First-principles data

MS2 run on W2Ru3Al3 (space group P-6m2) (remark: doubtful) finished: density of states within about 0.2 eV of the Fermi level = 0.627 states/eV per atom
hybrid DFT (HSE06) run on WSnS2Se2 (space group P-3m1), at the lattice parameters of VSnS2Se2 finished: density of states within about 0.2 eV of the Fermi level = 0.178 states/eV per atom
OFR2 run on LaPdGe2Si (space group I4mm) finished: density of states within about 0.2 eV of the Fermi level = 0.259 states/eV per atom
DFT (PBEsol) run on half-Heusler MgCuSb finished: density of states within about 0.2 eV of the Fermi level = 0.144 states/eV per atom, Drude plasma energy (mean over directions) = 2.866 eV, resistivity times mean free path, ρλ (mean over directions) = 40.22 10⁻¹⁶ Ω m²
DFT (r2SCAN) run on MgZr2Al (space group P4/mmm) finished: density of states within about 0.2 eV of the Fermi level = 0.819 states/eV per atom, mean Fermi velocity = 3.300 10⁵ m/s, Drude plasma energy (mean over directions) = 4.060 eV, Drude plasma energy (in the basal plane) = 4.429 eV, Drude plasma energy (along c) = 3.197 eV, resistivity times mean free path, ρλ (mean over directions) = 12.01 10⁻¹⁶ Ω m²
r2SCAN+rVV10+SOC run on Hf2Zn2Sn (space group Cmmm) finished: density of states within about 0.2 eV of the Fermi level = 0.435 states/eV per atom
hybrid DFT (HSE06) run on SrMgAgSn2 (space group I-4m2), -3% uniaxial strain along [001] finished: density of states within about 0.2 eV of the Fermi level = 0.197 states/eV per atom, uniaxial stress, positive in tension = -2.619 GPa
DFT (PBEsol) run on ScMoSnN (space group P63mc) finished: density of states within about 0.2 eV of the Fermi level = 0.312 states/eV per atom, shear modulus (Hill average) = 79.58 GPa, Young's modulus (Hill average) = 203.0 GPa, elastic constant C11 = 242.8 GPa, elastic constant C12 = 101.6 GPa, elastic constant C13 = 100.6 GPa
rev-vdW-DF2 run on TaWSe3Te (space group P3m1), -1.5% (0001) biaxial strain finished: density of states within about 0.2 eV of the Fermi level = 0.672 states/eV per atom
rSCAN run on InCuSb (space group F-43m), at the lattice parameters of AgCuSb (remark: doubtful) finished: density of states within about 0.2 eV of the Fermi level = 0.347 states/eV per atom, mean Fermi velocity = 10.95 10⁵ m/s
rMS-RPBEl run on In4BSb5 (space group Imm2), +1% (001) biaxial strain finished: density of states within about 0.2 eV of the Fermi level = 0.046 states/eV per atom
optB88-vdW run on MgZr2Rh (space group P4mm), at 6 GPa finished: density of states within about 0.2 eV of the Fermi level = 0.487 states/eV per atom, mean Fermi velocity = 4.106 10⁵ m/s
hybrid DFT (HSE06) run on Ca2DyO3 (space group P-3m1) finished: density of states within about 0.2 eV of the Fermi level = 0.403 states/eV per atom, spin polarisation near the Fermi level = -75.05 %, largest spin moment on one atom = 4.228 μB
r2SCAN+rVV10 run on Sc2PdCu (space group P4/mmm) finished: density of states within about 0.2 eV of the Fermi level = 0.696 states/eV per atom, mean Fermi velocity = 5.304 10⁵ m/s
r2SCAN+SOC run on Nb5Cu (space group P4/mmm) finished: density of states within about 0.2 eV of the Fermi level = 0.981 states/eV per atom
BEEF-vdW run on Ti3Pt5 (space group P4/mmm) finished: density of states within about 0.2 eV of the Fermi level = 0.549 states/eV per atom
DFT (PBEsol) run on Sc2VZn (space group P4/mmm) (remark: not the ground state; doubtful) finished: density of states within about 0.2 eV of the Fermi level = 1.188 states/eV per atom, mean Fermi velocity = 2.248 10⁵ m/s, shear modulus (Hill average) = 42.23 GPa, Young's modulus (Hill average) = 109.2 GPa, elastic constant C11 = 134.7 GPa, elastic constant C12 = 42.91 GPa
TM run on HfW2VC4 (space group P4/mmm) finished: density of states within about 0.2 eV of the Fermi level = 0.444 states/eV per atom
LDA+SOC run on Ni2CuSn (space group I4/mmm), -2% (001) biaxial strain finished: density of states within about 0.2 eV of the Fermi level = 0.502 states/eV per atom, mean Fermi velocity = 5.524 10⁵ m/s
hybrid DFT (HSE06) run on Ti3In (space group P4/mmm) finished: density of states within about 0.2 eV of the Fermi level = 0.577 states/eV per atom, mean Fermi velocity = 3.904 10⁵ m/s
hybrid DFT (HSE06) run on Er4PSb3 (space group Cmmm) finished: density of states within about 0.2 eV of the Fermi level = 0.121 states/eV per atom, spin polarisation near the Fermi level = 2.89 %, largest spin moment on one atom = 2.981 μB
vdW-DF2 run on MoPt4 (space group I4/m) finished: density of states within about 0.2 eV of the Fermi level = 1.079 states/eV per atom
hybrid DFT (HSE06) run on TiGe (space group Immm) finished: density of states within about 0.2 eV of the Fermi level = 0.560 states/eV per atom
hybrid DFT (HSE06) run on HfTaTi2N4 (space group Cmmm), on the lattice of HfZrTi2N4 (remark: doubtful: the k-mesh, or the interpolation on it, may be too coarse) finished: density of states within about 0.2 eV of the Fermi level = 0.398 states/eV per atom